DFT results

Q: What does r²SCAN give for tetragonal BaAu₄In₂ (I4/mcm)?
A: The bare intraband plasma frequency ħω_p is 5.24 eV, the unscreened plasma energy (minimum over polarisation directions) is 4.59 eV, the energy of the lowest plasmon mode is 8.96 eV, the LSPR quality factor −ε′/ε″ (λ = 633 nm) is 0.26, the fraction of incident sunlight absorbed by an opaque specimen is 37 % and the fraction of daylight transmitted by a 10-nm-thick film is 24 %.